Relaxed structures from a DFT study of Ni(CO)4 adsorbed on Al/Ni-terminated NiAl(110) precovered with 6.4 CO per nm²

They can include metastable forms and reference structures, such as a clean host or a free molecule. Learned potentials proposed many of the starting structures, and made any amorphous part.

A slab (Al32C10Ni33O10), relaxed in rev-vdW-DF2 with the first 32 atoms held:
85
Lattice="9.9787 0 0 -3.3262 9.408 0 0 0 27.5" pbc="T T F"
Ni 0 0 6
Al 2.495 0 6
Ni 4.989 0 6
Al 7.484 0 6
Al -0.832 2.352 6
Ni 1.663 2.352 6
Al 4.158 2.352 6
Ni 6.652 2.352 6
Ni -1.663 4.704 6
Al 0.832 4.704 6
Ni 3.326 4.704 6
Al 5.821 4.704 6
Al -2.495 7.056 6
Ni 0 7.056 6
Al 2.495 7.056 6
Ni 4.989 7.056 6
Al 0.832 1.176 8.037
Ni 3.326 1.176 8.037
Al 5.821 1.176 8.037
Ni 8.316 1.176 8.037
Ni 0 3.528 8.037
Al 2.495 3.528 8.037
Ni 4.989 3.528 8.037
Al 7.484 3.528 8.037
Al -0.832 5.88 8.037
Ni 1.663 5.88 8.037
Al 4.158 5.88 8.037
Ni 6.653 5.88 8.037
Ni -1.663 8.232 8.037
Al 0.832 8.232 8.037
Ni 3.326 8.232 8.037
Al 5.821 8.232 8.037
Al 4.176 2.356 10.041
Al -0.836 9.397 10.001
Ni 1.636 9.397 9.974
Ni 6.656 2.314 10.059
Ni 1.676 2.362 10.085
Al 9.145 2.352 10.055
Ni -1.625 4.742 10.13
Al 0.828 4.705 10.07
Ni 3.287 4.668 10.084
Al 5.829 4.686 10.082
Ni 0.035 7.046 10.112
Al 2.55 7.041 10.061
Al -2.468 7.055 10.1
Ni -3.313 9.402 10.096
Al 4.181 9.37 10.068
Ni 5.048 7.059 10.158
Al 5.865 1.036 11.996
Ni 3.362 1.092 11.991
Al 7.488 3.474 12.03
Al 1.04 8.181 12.023
Al 0.796 1.251 12.051
Ni -0.08 3.63 12.146
Ni 1.657 5.839 12.142
Al 4.131 5.775 12.056
Ni 8.331 1.112 12.154
Ni 5.048 3.348 12.178
Al 2.498 3.477 12.168
Al -0.925 6.028 12.202
Ni 3.547 8.137 12.235
Al 6.053 8.191 12.19
Ni -1.39 8.482 12.191
Ni 6.49 5.668 12.28
C 2.931 0.011 13.518
C 8.082 1.287 13.898
C 5.197 2.853 13.877
C -0.333 3.702 13.896
C 1.702 5.881 13.912
Ni -2.44 7.086 14.011
C 3.631 8.053 14.002
C 2.415 3.064 14.143
C 6.144 5.785 14.143
O 3.166 0.042 14.682
O 7.891 1.402 15.03
O 5.279 2.534 14.985
O -0.474 3.723 15.044
O 5.452 5.435 15.024
C 6.947 8.47 14.988
O 1.765 5.888 15.066
O 3.672 8.035 15.154
O 2.37 2.79 15.254
C -1.297 6.545 15.295
O -3.188 9.308 15.757
O -0.742 6.373 16.283
